According to r2SCAN, Ga4B3N6P (space group R3m) has a density of 5.080 g/cm³, a mean distance to the nearest neighbour of 1.736 Å, a lattice constant a of 3.039 Å, a lattice constant c of 52.29 Å and a mean distance from the Ga site to its first shell of neighbours of 1.910 Å. At the r2SCAN level, orthorhombic AlCuNiRh (space group Pmmm) shows a density of 8.585 g/cm³, a mean distance to the nearest neighbour of 2.493 Å, a lattice constant a of 2.972 Å, a lattice constant b of 4.004 Å, a lattice constant c of 4.098 Å and a mean distance from the Rh site to its 12 nearest neighbours of 2.630 Å. According to HSE06, cubic TaYNiSrO6 (space group F-43m) has a density of 6.983 g/cm³, a mean distance to the nearest neighbour of 2.119 Å, a lattice constant a of 7.869 Å and a mean distance from the Ni site to its 6 nearest neighbours of 1.985 Å. At the r2SCAN level, hexagonal AlCu (space group P-6m2) shows a density of 4.853 g/cm³, a mean distance to the nearest neighbour of 2.501 Å, a lattice constant a of 3.675 Å, a lattice constant c of 2.648 Å and a shortest distance from Cu to another atom of 2.501 Å. Experiment gives AlCu (body-centered orthorhombic) a density of 5.13 g/cm³. According to PBEsol, Y2AuIr (space group Fm-3m) has a density of 11.34 g/cm³, a mean distance to the nearest neighbour of 2.999 Å, a lattice constant a of 6.926 Å and a mean distance from the Ir site to its 8 nearest neighbours of 2.999 Å. According to r2SCAN, cubic IrTa (space group Pm-3m) has a density of 18.96 g/cm³, a mean distance to the nearest neighbour of 2.769 Å, a lattice constant a of 3.197 Å and a mean distance from the Ta site to its 8 nearest neighbours of 2.769 Å. According to HSE06+D3, C10H2F4O2Se (space group P-1) has a density of 2.191 g/cm³, a mean distance to the nearest neighbour of 1.315 Å, a lattice constant a of 5.687 Å, a lattice constant b of 8.545 Å, a lattice constant c of 10.92 Å and a mean distance from the Se site to its 2 nearest neighbours of 1.853 Å. At the rev-vdW-DF2 level, SnPbSeTe (space group P4/nmm) shows a density of 7.190 g/cm³, a mean distance to the nearest neighbour of 3.042 Å, a lattice constant a of 4.426 Å, a lattice constant c of 12.56 Å and a mean distance from the Pb site to its 3 nearest neighbours of 3.128 Å. At the r²SCAN+D3(BJ) level, monoclinic Zr2V2Se7Te (space group Pm) shows a density of 5.690 g/cm³, a mean distance to the nearest neighbour of 2.581 Å, a lattice constant a of 6.315 Å, a lattice constant b of 3.625 Å, a lattice constant c of 12.30 Å and a β of the conventional cell of 90.19 °. At the r2SCAN level, monoclinic Pt3PdSi4 (space group Cm) shows a density of 11.13 g/cm³, a mean distance to the nearest neighbour of 2.421 Å, a lattice constant a of 11.20 Å, a lattice constant b of 7.162 Å, a lattice constant c of 8.193 Å and a β of the conventional cell of 133.1 °. At the r2SCAN level, triclinic In3TeSeS2 (space group P-1) (P-1-type order, 60% pairs of dissimilar atoms) shows a density of 5.733 g/cm³, a mean distance to the nearest neighbour of 2.710 Å, a lattice constant a of 6.835 Å, a lattice constant b of 7.904 Å and a lattice constant c of 7.999 Å. At the PBEsol level, Rb2HgSnSe4 (space group I-42m) shows a density of 5.591 g/cm³, a mean distance to the nearest neighbour of 2.810 Å, a lattice constant a of 8.238 Å, a lattice constant c of 7.056 Å and a mean distance from the Rb site to its 10 nearest neighbours of 3.535 Å. At the HSE06+D3 level, hexagonal AgCN (space group P6mm) shows a density of 3.690 g/cm³, a mean distance to the nearest neighbour of 1.441 Å, a lattice constant a of 3.659 Å, a lattice constant c of 5.197 Å and a mean distance from the Ag site to its 2 nearest neighbours of 2.021 Å. When AgCN (phase not stated) is measured, the density is 3.95 g/cm³ (hexagonal). According to r2SCAN, trigonal GaHfZrC (space group P3m1) has a density of 8.788 g/cm³, a mean distance to the nearest neighbour of 2.445 Å, a lattice constant a of 3.306 Å, a lattice constant c of 28.06 Å and a mean distance from the Hf site to its 3 nearest neighbours of 2.264 Å. At the rev-vdW-DF2 level, trigonal V2NbSe4Te2 (space group P3m1) shows a density of 6.204 g/cm³, a mean distance to the nearest neighbour of 2.609 Å, a lattice constant a of 3.401 Å, a lattice constant c of 20.46 Å and a mean distance from the V site to its 6 nearest neighbours of 2.516 Å. According to HSE06, tetragonal Ca4SbS2Cl (space group I4/mmm) has a density of 3.020 g/cm³, a mean distance to the nearest neighbour of 2.968 Å, a lattice constant a of 5.937 Å, a lattice constant c of 11.91 Å and a mean distance from the Sb site to its 6 nearest neighbours of 2.973 Å.